When an O atom (bonded to 1 In and 3 Zn; 3.80 Å from the defect) at interstitial H (charge -1; as a hydroxyl; nearest metals Zn at 2.4 Å, Ga at 2.4 Å, Zn at 2.7 Å, In at 3.1 Å and In at 3.3 Å) in amorphous InGaZnO4 is calculated with r²SCAN (remark: not checked against measurements; a learned potential made the glass; metals trap two of the electrons, and in HSE06 such forms are almost never as stable as charge +1; includes a lasting rearrangement of the glass; without the cell's charged background, about 0.2 eV higher per unit of positive charge; with the core hole its sign may differ), the initial-state O 1s binding-energy shift (relative to its element's mean in the defect-free film) is -0.19 eV and the initial-state O 1s binding-energy shift (relative to the same atom without the defect) is -0.08 eV.
When an O atom (bonded to 1 In and 3 Zn; 3.86 Å from the defect) at interstitial H (charge +1; as a hydroxyl; nearest metals Zn at 2.5 Å, Zn at 2.5 Å, Zn at 2.6 Å, Zn at 2.6 Å and Zn at 2.6 Å) in amorphous In-Zn oxide (In:Zn = 1:3) is calculated with r²SCAN (remark: not checked against measurements; a learned potential made the glass; includes a lasting rearrangement of the glass; without the cell's charged background, about 0.2 eV higher per unit of positive charge; with the core hole its sign may differ), the initial-state O 1s binding-energy shift (relative to its element's mean in the defect-free film) is 0.25 eV and the initial-state O 1s binding-energy shift (relative to the same atom without the defect) is 0.57 eV.
When an O atom (bonded to 3 Ga; 3.30 Å from the defect) at interstitial H (charge +1; as a hydroxyl; nearest metals Ga at 2.5 Å, Ga at 2.6 Å, Ga at 2.6 Å, Ga at 3.2 Å and Ga at 3.3 Å) in amorphous Ga2O3 is calculated with r²SCAN (remark: not checked against measurements; a learned potential made the glass; without the cell's charged background, about 0.2 eV higher per unit of positive charge; with the core hole its sign may differ), the initial-state O 1s binding-energy shift (relative to its element's mean in the defect-free film) is 0.07 eV and the initial-state O 1s binding-energy shift (relative to the same atom without the defect) is -0.02 eV.
We ran r²SCAN on an O atom (bonded to 2 In and 1 Ga; 3.85 Å from the defect) at interstitial H (charge +1; as a hydroxyl; nearest metals In at 2.4 Å, In at 2.8 Å, In at 2.8 Å, In at 2.9 Å and Ga at 3.0 Å) in amorphous In-Ga-Zn oxide (In:Ga:Zn = 4:1:1) (remark: not checked against measurements; a learned potential made the glass; without the cell's charged background, about 0.2 eV higher per unit of positive charge; with the core hole its sign may differ) and found that its initial-state O 1s binding-energy shift (relative to its element's mean in the defect-free film) is -0.14 eV and its initial-state O 1s binding-energy shift (relative to the same atom without the defect) is 0.19 eV.
We ran r²SCAN on an O atom (bonded to 4 In; to 3 In without the defect; 3.45 Å from the defect) at interstitial H (charge -1; as a hydroxyl; nearest metals In at 2.6 Å, In at 2.7 Å, In at 2.7 Å, In at 3.2 Å and In at 3.2 Å) in amorphous In2O3 (remark: not checked against measurements; a learned potential made the glass; it may ionize in a larger cell; metals trap two of the electrons, and in HSE06 such forms are almost never as stable as charge +1; includes a lasting rearrangement of the glass; without the cell's charged background, about 0.2 eV higher per unit of positive charge; with the core hole its sign may differ) and found that its initial-state O 1s binding-energy shift (relative to its element's mean in the defect-free film) is -0.20 eV and its initial-state O 1s binding-energy shift (relative to the same atom without the defect) is 0.40 eV.
We ran r²SCAN on an O atom (bonded to 2 Ga and 2 Zn; 2.74 Å from the defect) at interstitial H (charge -1; as a hydroxyl; nearest metals Ga at 2.4 Å, Ga at 2.5 Å, Zn at 2.5 Å, Ga at 2.7 Å and Ga at 2.9 Å) in amorphous Ga-Zn oxide (Ga:Zn = 1:1) (remark: not checked against measurements; a learned potential made the glass; metals trap two of the electrons, and in HSE06 such forms are almost never as stable as charge +1; includes a lasting rearrangement of the glass; without the cell's charged background, about 0.2 eV higher per unit of positive charge; with the core hole its sign may differ) and found that its initial-state O 1s binding-energy shift (relative to its element's mean in the defect-free film) is 0.18 eV and its initial-state O 1s binding-energy shift (relative to the same atom without the defect) is -0.10 eV.
When an O atom (bonded to 4 Zn; 3.60 Å from the defect) at an O vacancy holding one H (charge +1; as H on metal; the missing O was bonded to 1 Ga and 2 Zn; nearest metals Ga at 1.9 Å, Zn at 2.0 Å, Zn at 2.6 Å, Zn at 2.8 Å and Zn at 2.9 Å) in amorphous Ga-Zn-O with Ga:Zn = 1:5 is calculated with r²SCAN (remark: not checked against measurements; a learned potential made the glass; includes a lasting rearrangement of the glass; without the cell's charged background, about 0.2 eV higher per unit of positive charge; with the core hole its sign may differ), the initial-state O 1s binding-energy shift (relative to its element's mean in the defect-free film) is 0.36 eV and the initial-state O 1s binding-energy shift (relative to the same atom without the defect) is 0.50 eV.
We ran r²SCAN on an O atom (bonded to 1 In and 2 Ga; to 2 In and 2 Ga without the defect; 3.02 Å from the defect) at an O vacancy holding one H (charge +1; as H on metal; the missing O was bonded to 2 In and 1 Ga; nearest metals Ga at 1.7 Å, In at 2.2 Å, In at 2.3 Å, Zn at 2.7 Å and Zn at 3.5 Å) in a-In–Ga–Zn–O with cation ratio In:Ga:Zn = 4:2:3 (remark: not checked against measurements; a learned potential made the glass; without the cell's charged background, about 0.2 eV higher per unit of positive charge; with the core hole its sign may differ) and found that its initial-state O 1s binding-energy shift (relative to its element's mean in the defect-free film) is 0.29 eV and its initial-state O 1s binding-energy shift (relative to the same atom without the defect) is -0.32 eV.
When an O atom (bonded to 1 Ga and 2 Zn; 3.82 Å from the defect) at interstitial H (charge +1; as a hydroxyl; nearest metals Zn at 2.2 Å, Ga at 2.5 Å, Ga at 2.8 Å, Zn at 2.8 Å and In at 3.0 Å) in a-In–Ga–Zn–O with cation ratio In:Ga:Zn = 3:1:2 is calculated with r²SCAN (remark: not checked against measurements; a learned potential made the glass; without the cell's charged background, about 0.2 eV higher per unit of positive charge; with the core hole its sign may differ), the initial-state O 1s binding-energy shift (relative to its element's mean in the defect-free film) is -0.18 eV and the initial-state O 1s binding-energy shift (relative to the same atom without the defect) is -0.14 eV.
We ran r²SCAN on an O atom (bonded to 2 Ga and 2 Zn; to 2 Ga and 1 Zn without the defect; 3.46 Å from the defect) at interstitial H (charge -1; as H on metal; nearest metals Ga at 1.6 Å, Ga at 2.4 Å, Zn at 2.4 Å, Ga at 2.8 Å and Zn at 2.9 Å) in a-In–Ga–Zn–O with cation ratio In:Ga:Zn = 1:3:2 (remark: not checked against measurements; a learned potential made the glass; usually not the lowest form at this charge; includes a lasting rearrangement of the glass; without the cell's charged background, about 0.2 eV higher per unit of positive charge; with the core hole its sign may differ) and found that its initial-state O 1s binding-energy shift (relative to its element's mean in the defect-free film) is 0.13 eV and its initial-state O 1s binding-energy shift (relative to the same atom without the defect) is 0.02 eV.
We ran r²SCAN on an O atom (bonded to 3 In; 2.77 Å from the defect) at an O vacancy holding one H (charge +1; as H on metal; the missing O was bonded to 3 In and 1 Zn; nearest metals In at 2.0 Å, Zn at 2.5 Å, In at 2.6 Å, In at 2.8 Å and In at 3.0 Å) in amorphous In-Zn-O with In:Zn = 5:1 (remark: not checked against measurements; a learned potential made the glass; without the cell's charged background, about 0.2 eV higher per unit of positive charge; with the core hole its sign may differ) and found that its initial-state O 1s binding-energy shift (relative to its element's mean in the defect-free film) is 0.14 eV and its initial-state O 1s binding-energy shift (relative to the same atom without the defect) is 0.21 eV.
We ran r²SCAN on an O atom (bonded to 1 In and 2 Ga; 3.16 Å from the defect) at an O vacancy (charge +2; the missing O was bonded to 1 In and 2 Ga; nearest metals Ga at 1.9 Å, In at 2.5 Å, Ga at 2.7 Å, In at 3.4 Å and Ga at 3.5 Å) in amorphous In-Ga-O with In:Ga = 1:1 (remark: not checked against measurements; a learned potential made the glass; includes a lasting rearrangement of the glass; without the cell's charged background, about 0.2 eV higher per unit of positive charge; with the core hole its sign may differ) and found that its initial-state O 1s binding-energy shift (relative to its element's mean in the defect-free film) is -0.01 eV and its initial-state O 1s binding-energy shift (relative to the same atom without the defect) is -0.15 eV.